r2SCAN predicts that AgZn$_{2}$AuO$_{4}$(100) (space group C2/m) has an ionization energy of 5.11 eV. HSE06 gives Cs$_{4}$BeBi$_{2}$ (space group R$\bar{3}$m) a calculated E$_{gap}$ of 1.26 eV. r²SCAN+U gives K$_{2}$Mn$_{4}$FeAlO$_{12}$ (space group C2/m) (temperature: 300) a four-phonon contribution to the total scattering rate of heat-carrying phonons at 300 K (BTE, r2SCAN+U) of 10.2 % and a MFP above which phonons contribute half of κ$_{L}$ at 300 K from the Boltzmann transport equation with r²SCAN+U of 21.0 nm. perturbation theory (r²SCAN) predicts that Te4S (space group C2) has an ε$_{inf}$ specified in the AMSET settings of 19.6. r²SCAN+U gives Ni$_{2}$In$_{2}$O$_{7}$(110) (space group Fd$\bar{3}$m) (non-spin-polarized) a specific surface energy of 2.04 J/m2. r2SCAN gives Mg$_{6}$AgZn$_{3}$ (space group P6$_{3}$mc) a calculated E$_{gap}$ of 0.00 eV. PBEsol gives Ti$_{2}$WRe(210) (space group Fm$\bar{3}$m) a specific surface energy of 2.79 J/m2. r2SCAN predicts that ReOs$_{3}$(30$\bar{3}$1) (space group P6$_{3}$/mmc) has a work function Φ of 5.15 eV. r2SCAN predicts that YInTeSe (space group R3m) has a net magnetic moment μ of 0.00 Bohr magnetons per atom. r²SCAN+rVV10 gives As$_{4}$S$_{3}$ (space group P6$_{3}$mc) a net magnetic moment μ of 0.00 Bohr magnetons per atom. r2SCAN gives LiScTi2O6 (space group Pmc21) an elastic shear modulus of 91 GPa and a Young's modulus (Y) of 233 GPa. Ziman's formula (on r²SCAN's electron-phonon coupling, with PBEsol's spin-orbit correction) predicts that Ta$_{3}$Ru (space group P4/mmm) (spin-orbit: if heavy) has a temperature coefficient of the phonon-limited resistivity at 300 K (r2SCAN, with any spin-orbit correction) of 0.363 % per K. r²SCAN+rVV10 predicts that K$_{3}$AgAl$_{4}$O$_{8}$ (space group P2$_{1}$2$_{1}$2$_{1}$) has a net magnetic moment μ of 0.00 Bohr magnetons per atom. r²SCAN0 predicts that Ba$_{2}$Si$_{5}$O$_{12}$ (space group P2$_{1}$3) has a net magnetic moment μ of 0.00 Bohr magnetons per atom. HSE06, on the structure from r²SCAN, of the electrons alone, at long wavelengths gives pyrochlore Gd$_{2}$Hf$_{2}$O$_{7}$ a Δn of 0.000 and a refractive index (RI) of 2.014. r2SCAN predicts that GdAu$_{3}$O$_{6}$(02$\bar{2}$1) (space group R$\bar{3}$) has an ionization energy of 6.22 eV. HSE06 predicts that BiRhO$_{3}$ (space group R3c) has a net magnetic moment μ of 0.00 Bohr magnetons per atom. HSE06 gives Tl$_{2}$Hg$_{2}$ZnS$_{4}$ (space group Ibam) a calculated E$_{gap}$ of 1.59 eV. r²SCAN+rVV10 predicts that CdSnN$_{2}$ (space group R$\bar{3}$m) has a crystal density of 8.52 g/cm³, an energy relative to the most stable decomposition products of 167 meV per atom and an atomization energy per atom of 3.43 eV per atom. HSE06 predicts that (H$_{3}$O)NO$_{3}$ (space group Pna2$_{1}$) has a calculated lowest direct bandgap of 5.91 eV. HSE06 predicts that Li$_{3}$Sr$_{3}$La$_{5}$O$_{12}$ (space group Pm) (remark: without LO-TO splitting) has a highest-frequency Γ mode without LO–TO splitting of 600 cm⁻¹. r²SCAN+rVV10 gives hexagonal NaSc3S4 (space group P63mc) a K$_{0}$ of 76 GPa. r2SCAN predicts that Mg$_{6}$NiC$_{3}$ (space group Ia$\bar{3}$) has a calculated E$_{gap}$ of 0.00 eV. r2SCAN gives ZnBeSe2 (space group I-42d) a r2SCAN high-frequency relative permittivity of 6.00.